Al1 B4 N5 (space group I-4m2) was studied in LAK, where its mean electron mass equals 0.51 electron masses.
Within PBEsol, Cd1 I3 Na1 (space group R-3) (biaxial ε<sub>∥</sub> = +2%, (0001) plane) is found to have a mean electron mass of 0.25 electron masses.
Within r2SCAN+SOC, Cl5 Cs2 In1 (space group P4/mmm) is found to have a mean electron mass of 0.66 electron masses.
Within HSE06, Ga1 Li2 Se4 Tl1 (space group I-42m) (sheared by +4.5% between the [001] and [110] axes) is found to have a mean electron mass of 0.17 electron masses.
O3 S1 (space group P-42<sub>1</sub>c) (at a pressure of 3 GPa) was studied in rev-vdW-DF2, where its mean electron mass equals 0.75 electron masses.
Within OFR2, Al1 B1 Cu2 Se4 (space group I-4) is found to have a mean electron mass of 0.15 electron masses.
I4 In3 K1 (space group Cmmm) was studied in r²SCAN (remark: doubtful), where its mean electron mass equals 0.31 electron masses.
Hg4 Pb1 Te5 (space group I-4m2) was studied in r²SCAN (remark: doubtful: the gap is so narrow that the bands may be inverted), where its mean electron mass equals 0.10 electron masses.
Within LDA, Ga2 S1 Te2 (space group Imm2) (+1.5% (100) biaxial strain, out-of-plane dimension fixed) is found to have a mean electron mass of 0.15 electron masses.
Within r2SCAN+D3(BJ)-ATM, orthopyroxene MgGeO<sub>3</sub> (-2.25% (001) biaxial strain, out-of-plane dimension fixed) is found to have a mean electron mass of 0.40 electron masses.
ordered Cd<sub>0.2</sub>Zn<sub>0.8</sub>S<sub>0.6</sub>Te<sub>0.4</sub> (space group Imm2) was studied in SCAN, where its mean electron mass equals 0.14 electron masses.
Hf1 Mg1 O3 (space group P4mm) was studied in rev-vdW-DF2, where its mean electron mass equals 0.40 electron masses.
Ga1 Hg2 Na1 S1 Se3 (space group Cm) was studied in LDA, where its mean electron mass equals 0.07 electron masses.
C3HClTe3 (space group P21/c) (at 4 GPa) was studied in r2SCAN+rVV10+SOC, where its mean electron mass equals 0.93 electron masses.
Within WC, rhombohedral perovskite LaGaO<sub>3</sub> (sheared by +3.6% between the [0001] and [1-100] axes) is found to have a mean electron mass of 0.49 electron masses.
F3 P1 (space group Ama2) was studied in rev-vdW-DF2, where its mean electron mass equals 2.12 electron masses.
Within r²SCAN, ordered Hg<sub>0.2</sub>Zn<sub>0.8</sub>Se<sub>0.2</sub>Te<sub>0.8</sub> (space group Cm) (at a pressure of 6 GPa) is found to have a mean electron mass of 0.11 electron masses.
Within r²SCAN, hexagonal delafossite ScCuO<sub>2</sub> (+1.5% axial strain along [0001] at fixed cross-section) is found to have a mean electron mass of 1.09 electron masses.
Within LDA, Al3 As2 Ga1 N1 P1 (space group Cm) is found to have a mean electron mass of 0.16 electron masses.
Within r²SCAN, ordered Si<sub>1.5</sub>Ge<sub>0.5</sub>C (space group Cmc2<sub>1</sub>) (uniaxial strain ε = +1% along [100]) is found to have a mean electron mass of 0.31 electron masses.
Within r2SCAN+rVV10, Se1 Sn1 (space group P2<sub>1</sub>/m) (uniaxial strain ε = -1% along [100]) is found to have a mean electron mass of 0.19 electron masses.
Within OFR2, Mg1 Pb2 Se1 Te2 (space group I4/mmm) is found to have a mean electron mass of 0.21 electron masses.
Al1 As1 Se1 Zn1 (space group R3m) was studied in BEEF-vdW, where its mean electron mass equals 0.11 electron masses.
Al5 In1 P6 (space group C222) (biaxial ε<sub>∥</sub> = -2.25%, (001) plane) was studied in LDA, where its mean electron mass equals 0.34 electron masses.